{"compound": "Rh2O3(II)-type In₂O₃", "system": "vacant In site (Va_{In})", "method": "r2SCAN with HSE06 band edges", "remark": "further charges may be stable", "luminescence band width at room temperature for capture of an electron by the defect with charge +2 [eV]": 0.54}
{"compound": "(112)-oriented orthorhombic CuMgVO₄ surface", "space_group": "Cmcm, No. 63", "system": "terminated by 2 O over O, from the bulk band edges", "method": "HSE06", "electron affinity (EA) [eV]": 3.23}
{"compound": "monoclinic HfO2", "space_group": "P21/c", "system": "Ba on Hf's site next to W on Hf's site", "method": "HSE06", "remark": "some electrons of Ba_Hf–W_Hf(-3) may be the host's own; shallow levels aren't counted", "lowest stable q [e]": -3}
{"compound": "Ba2ZnWO6", "space_group": "Fm-3m", "system": "(100) surface, ending in ZnWO4 over O, from the bulk band edges", "method": "HSE06", "electron affinity (EA) [eV]": 3.22}
{"compound": "(010)-oriented monoclinic ZnNi₄O₅ surface", "space_group": "C2/m, No. 12", "system": "terminated by ZnNi₄O₅ over ZnNi₄O₅, from the bulk band edges", "method": "r2SCAN+U", "valence band maximum below the vacuum level [eV]": 5.51}
{"compound": "rhombohedral KLaS₂", "space_group": "R-3m, No. 166", "system": "K interstitial (Kᵢ)", "method": "HSE06", "(+/0) charge transition level above the VBM [eV]": 3.42, "(+/0) charge transition level below the CBM [eV]": 0.07}
{"compound": "zinc-blende AlAs", "space_group": "F-43m, No. 216", "system": "antisite As on the Al sublattice (As_{Al})", "method": "r2SCAN with HSE06 band edges", "unpaired electron count at charge +2": 0.00, "unpaired electron count at charge +1": 1, "unpaired electron count at charge 0": 0.00}
{"compound": "cation-ordered rock-salt Li₃NbO₄", "system": "Ti incorporated on the Nb sublattice (Ti_{Nb})", "method": "HSE06", "remark": "further charges may be stable", "(2+/+) charge transition level above the VBM [eV]": 0.92, "(2+/+) charge transition level below the CBM [eV]": 4.72, "(+/-) charge transition level above the VBM [eV]": 1.35, "(+/-) charge transition level below the CBM [eV]": 4.30}